DFT results

MgRhPdSb (F-43m) by r²SCAN → C11 149 GPa, C12 125 GPa, C44 62.9 GPa
C3H8NaO6P (P21/c) by r²SCAN+rVV10 → formation energy per atom -1.02 eV atom⁻¹
Cs3LiCu2Br8 (P-3m1) by r²SCAN+rVV10 → volume 32.9 Å3/atom
VFeCs2S4 (Fddd) by r²SCAN+rVV10 → Cs 5p electron count per atom (filled states) 6.0, occupied Cs 5p band center relative to the valence band maximum -8.36 eV, Fe 3d electron count per atom (filled states) 6.4, occupied Fe 3d band center relative to the valence band maximum -2.63 eV, V 3d electron count per atom (filled states) 3.8, occupied V 3d band center relative to the valence band maximum -2.48 eV
PdRhScSb (F-43m) by r²SCAN → volume-normalised absorption cross-section of a small spherical particle in water over 400–700 nm 15 μm²/μm³, volume-normalised absorption cross-section of a small spherical particle in water over 700–1350 nm 7.0 μm²/μm³
Gd2CBr (P63/mmc) by r²SCAN → Br 4p electron count per atom (filled states) 5.3, occupied Br 4p band center relative to the Fermi level -6.38 eV
Ag2Ca5Ge (I4/mcm) by r²SCAN → formation energy per atom -0.39 eV atom⁻¹
PtOCl3 (P2/c) by r²SCAN+rVV10 → shortest O–O bond length 1.32 angstrom, minimum Pt–O interatomic distance 2.02 angstrom, minimum Pt–Cl interatomic distance 2.28 angstrom